Simulation summary

low-quartz SiO2(0001) with 9.7 geminal silanols per nm², reaction O-H* + Si2Cl6 → O-Si(SiCl3)Cl2* + HCl (first ligand exchange; SiCl3 = trichlorosilyl), lateral cell area of 1.44 nm² / ωB97M-V//r²SCAN+rVV10 with a CCSD(T) cluster correction (remark: r2SCAN+rVV10 missed its lab check on barriers; a higher saddle may lie on the way; the saddle covers only part of the step) / activation energy from the adsorbed state 1.10 eV / TS energy vs. separated reactants 0.51 eV / energy barrier of the reverse surface reaction, from adsorbed products 1.13 eV / max(Ej − Ei) over all states i and later states j of the reaction path, including the desorbed state 1.10 eV
H-terminated Si(110) (one H per surface Si atom), etch step (*Si)(*SiH)2Si(OCH3) + HF(g) → (*Si)(*SiH)SiF(OCH3) + *SiH2 (HF breaking the Si-Si chain bond), 1.25 nm² slab model / HSE06-D3(BJ)//r²SCAN+rVV10 with a ωB97M-V cluster correction (remark: r2SCAN+rVV10 missed its lab check on barriers) / activation energy from the adsorbed state 1.98 eV / ETS (relative to separated reactants) 1.69 eV / reverse activation barrier 2.01 eV
β-Si3N4(0001) with 6.0 OH and 6.0 NH per nm², reaction O-H* + WF6 → O-WF5* + HF (first ligand exchange), 1.50 nm² cell / HSE06-D3(BJ)//r²SCAN+rVV10 with a ωB97M-V cluster correction (remark: r2SCAN+rVV10 missed its lab check on barriers; a lower path may exist; other bonds change too) / activation energy from the adsorbed state 1.26 eV / overall barrier Eb (biggest climb from any state to a downstream state, up to and including desorption) 1.26 eV
Br-Ge(100) surface (2×1, 1 Br on each dimer atom), etch step (*Ge)2(*GeBr)GeBr + HF(g) → (*Ge)2(*GeBr)GeF + HBr(g) (HF replacing Br), 1.28 nm² slab model / HSE06-D3(BJ)//r²SCAN+rVV10 (remark: r2SCAN+rVV10 missed its lab check on barriers) / activation energy from the adsorbed state 1.31 eV / ETS (relative to separated reactants) 1.12 eV / backward activation energy Ea,b (adsorbed products as reference) 0.66 eV / max(E_later − E_earlier) over all pairs of states on the reaction pathway, desorption included 1.31 eV